Computed values

rutile MgF2 in P42/mnm, interstitial Ar
functional: HSE06
remark: the guest may have taken a host atom's site; this charge state isn't settled
distance from the Ar atom to its nearest neighbour, F (charge +2): 1.74 Å
distance from the Ar atom to its nearest neighbour, Mg (charge +1): 2.37 Å